Calculated properties

HSE12 gives the point defect Zn_Al (site 2 of 2) in TaCo4Al3 intermetallic (I4/mmm) (1 of 12 replaced) a density of states N(E) averaged over approximately EF ± 0.4 eV of 0.283 states/eV per atom and a largest atomic spin magnetic moment of 1.319 μ_B.
HSE06 hybrid DFT predicts that the (010) surface of VMo3 (Immm) (10.9 Å film) has a work function φ of 4.62 eV.
GGA-PBEsol predicts that Y2SiGeO7 (P4_3) has a polycrystalline transverse sound velocity of 3.589 km/s and a Debye temperature from elastic constants of 515.2 K.
GGA-PBEsol gives titanium gallium fluoride (TiGaF5) (C2/c) a unit-cell edge length a of 8.468 Å, a cell length b of 7.460 Å and a cell length c of 7.508 Å.
r2SCAN meta-GGA gives a (11-20)-oriented surface of ordered Ba0.5Ca0.5S (P6_3/mmc) (10.4 Å thin film) an ionization potential (IP) of 4.01 eV.
HSE06 hybrid DFT predicts that a neutral S vacancy (5-fold site) in K2CaSn2S4 (C2/m) (27-atom cell) (remark: doubtful: a label or description may not fit the structure that was computed) has an average nearest-neighbor outward relaxation at the defect site of -0.495 Å.
r2SCAN meta-GGA gives sodium zinc oxide (NaZn7O8) (Fmm2) (near configuration) a calculated widest gap in the density of states around EF of 1.617 eV and a calculated gap between the highest occupied and lowest unoccupied levels of 0.000 eV.
HSE06 hybrid DFT predicts that the (001) surface of KLiCu2Cl4 (I222) (8.0 Å film) has a calculated bandgap energy of 4.06 eV.